* GeSr$_2$Zn$_3$ in R$\bar{3}$m, #166: vdW-DF-cx DOS within ~0.2 eV of E$_F$ 0.523 states/eV per atom
* BaGe$_2$SiZn in I4mm, #107: TASK DOS within ~0.2 eV of E$_F$ 0.241 states/eV per atom
* Zr3SiC in Pm-3m: BEEF-vdW DOS within ~0.2 eV of E$_F$ 0.807 states/eV per atom
* Ni$_2$PtSi$_4$ in R$\bar{3}$m, #166, at a pressure of 6 GPa: HSEsol DOS within ~0.2 eV of E$_F$ 0.201 states/eV per atom
* Cs$_2$F$_6$RbW in Fm$\bar{3}$m, #225: r²SCAN-L DOS within ~0.2 eV of E$_F$ 1.643 states/eV per atom
* Al$_2$Pd$_3$Sc in P4/mmm, #123: HSE06 hybrid DFT DOS within ~0.2 eV of E$_F$ 0.375 states/eV per atom
* AsNbPTa in Imm2, #44: rSCAN DOS within ~0.2 eV of E$_F$ 0.131 states/eV per atom
* HfP$_2$Pd$_2$ in P$\bar{3}$m1, #164: r²SCAN+rVV10 DOS within ~0.2 eV of E$_F$ 0.589 states/eV per atom